wurtzite AlN (P63mc), interstitial N, charge +2, spin 1/2, about C1 symmetry, nucleus: Al with 4 N at 1.82 to 1.93 Å, 1.93 Å from the atom with the most spin
functional: hybrid DFT (HSE06)
remark: the isotropic part lacks core polarization
isotropic hyperfine parameter a for ²⁷Al: 5.87 MHz
²⁷Al dipolar hyperfine coupling b (A∥ = a_iso + 2b): 3.12 MHz

theta-Al2O3 (C2/m), vacancy of Al next to a vacancy of O, charge 0, spin 1/2, on the Al site with 4 O at a mean 1.77 Å and the O site with 3 Al at a mean 1.83 Å, about Cs symmetry, nucleus: Al with 4 O at 1.73 to 1.80 Å, 3.21 Å from the atom with the most spin
functional: hybrid DFT (HSE06)
remark: the isotropic part lacks core polarization
isotropic hyperfine parameter a for ²⁷Al: -0.40 MHz
²⁷Al dipolar hyperfine coupling b (A∥ = a_iso + 2b): 0.59 MHz

β-trisilicon tetranitride, defect pair of aluminum at the silicon position and carbon at the silicon position, charge 0, spin 1/2, about C1 symmetry, nucleus: Al with 4 N at 1.81 to 1.93 Å, part of the defect, 3.33 Å from the atom with the most spin
functional: DD-PBE0 on HSE06 geometries
remark: the isotropic part lacks core polarization
isotropic hyperfine parameter a for ²⁷Al: -4.10 MHz
²⁷Al dipolar hyperfine coupling b (A∥ = a_iso + 2b): 0.47 MHz

alpha-quartz silicon dioxide, defect pair of aluminum at the silicon position and aluminum at the silicon position, charge -1, spin 1/2, about C1 symmetry, nucleus: Al with 4 O at 1.70 to 1.82 Å, part of the defect, 1.82 Å from the atom with the most spin
functional: PBEsol on HSE06 geometries
remark: the isotropic part lacks core polarization
isotropic hyperfine parameter a for ²⁷Al: -24.3 MHz
²⁷Al dipolar hyperfine coupling b (A∥ = a_iso + 2b): 0.86 MHz

elemental silicon-I, defect pair of a substitutional aluminum atom and a substitutional gold atom, charge -1, spin 1/2, about Cs symmetry, nucleus: Al with 3 Si at 2.43 to 2.44 Å and 1 Au at 2.53 Å, part of the defect, 3.77 Å from the atom with the most spin
functional: PBEsol on HSE06 geometries
remark: the isotropic part lacks core polarization
isotropic hyperfine parameter a for ²⁷Al: -5.18 MHz
²⁷Al dipolar hyperfine coupling b (A∥ = a_iso + 2b): -0.91 MHz

monoclinic hafnium dioxide (P21/c, #14), defect pair of aluminum at the hafnium position and nitrogen at the oxygen position, charge -1, spin 1/2, on the O site with 3 Hf at a mean 2.08 Å, about C1 symmetry, nucleus: Al with 5 O at 1.85 to 2.12 Å and 1 N at 1.99 Å, part of the defect, 1.99 Å from the atom with the most spin
functional: hybrid DFT (HSE06)
remark: this charge is never the stable one; the isotropic part lacks core polarization
isotropic hyperfine parameter a for ²⁷Al: -34.5 MHz
²⁷Al dipolar hyperfine coupling b (A∥ = a_iso + 2b): 0.60 MHz